DFT results

Within a calculation of the electrons' pair interaction (RPA screening on LDA's bands, with Morel-Anderson retardation), BaCa2 (Fd-3m, #227) is found to have a Morel–Anderson pseudopotential for 25 meV phonons of 0.10.